bare non-crystalline Al₂O₃, surface Al atom (bonded to 3 O, and to Cl of the adsorbate; 0.3 Å below the adsorbate-free surface's top heavy atom) beside intact adsorbed SiH2Cl2, areal coverage of 0.90 per square nanometer / PBEsol ΔSCF on r²SCAN+rVV10 geometries (remark: its lab check passed, but had no case like this; one small patch, and a learned potential made the glass; its calibration, in a metal, may not carry over; at best metastable, as a reacted form is lower) / core-level Al 2p3/2 binding energy (from the vacuum level of the adsorbate-free surface, calibrated to one measured line): 79.50 eV
clean AlN(101̄0), surface Al atom (bonded to 3 N, and to F of the adsorbate; level with the adsorbate-free surface's top heavy atom; one of 2 alike) beside reacted XeF2 (split into Xe (on Al) and 2 × F (on Al)), areal coverage of 1.08 per square nanometer / PBEsol ΔSCF on r²SCAN+rVV10 geometries (remark: its lab check passed, but had no case like this; its calibration, in a metal, may not carry over; other products may be lower; less sure, as electrons probably drifted into a level that the hole pulls down) / core-level Al 2p3/2 binding energy (from the vacuum level of the adsorbate-free surface, calibrated to one measured line): 77.77 eV